Simulation summary

Formula	System	Method	Remark	Change in n-type Schottky barrier height, ΔSBH_n (positive with rising EWF) [eV]
interstitial oxygen in a stack of amorphous HfO$_2$ sandwiched between TiN(111) electrodes with 5.2 more O atoms per nm²	1.3 angstrom from the electrode's outer atomic plane at interface no. 2, 8.6×10¹³ per square centimetre	LAK	one site in one model; the defect moves or rebonds away from this site; includes a wider rearrangement of the stack; only its sign was checked against measurements	0.39